Calculated properties

formula & system & functional & remark & result \\
\hline
an adlayer of CHC on Si/Ti-terminated C54-TiSi2(131) (axes a < b < c) & 1.11 nm² cell & rev-vdW-DF2 & not checked against measurements; the surface itself rearranges; lies above a mixture of thinner and denser layers in rev-vdW-DF2 & ΔE_f per adsorbate at 7.2 nm^-2 vs. CH4(g) and H2(g), mean 3.19 eV \\
CH-covered Ni/Si-terminated NiSi(010) (b < a < c setting) & A = 1.16 nm² & RPBE//rev-vdW-DF2 & not checked against measurements; the surface itself rearranges; lies above a mixture of thinner and denser layers in rev-vdW-DF2 & ΔE_f per adsorbate at 11.3 nm^-2 vs. CH4(g) and H2(g), mean 2.06 eV \\
CH3C adlayer on the Si-terminated CoSi2(111) surface & A = 1.12 nm² & r2SCAN+rVV10//rev-vdW-DF2 & not checked against measurements; lies above a mixture of thinner and denser layers in rev-vdW-DF2 & ΔE_f per adsorbate at 1.8 nm^-2 vs. CH4(g) and H2(g), mean 2.58 eV \\
an adlayer of MoCp on Si-terminated tetragonal MoSi2(112) & 1.65 nm² cell & RPBE//rev-vdW-DF2 & not checked against measurements; a forced packing, past saturation & E_f per adsorbate at 4.2 nm⁻² (average, referenced to Mo(s), CH4(g) and H2(g)) 6.02 eV; E_f per adsorbate at 4.8 nm⁻² (average, referenced to Mo(s), CH4(g) and H2(g)) 6.71 eV \\